Computed values

MnBr2 (space group P4/nbm)
functional: DFT-HSE06
remark: doubtful: differences from other cells or methods may come from unequal k-meshes, smearings or other settings
largest single-site spin moment (m_max): 4.727 μ_B
experiment: MnBr2 (trigonal, P-3m1): ordered moment 5 μB (for Mn, 1.35 K)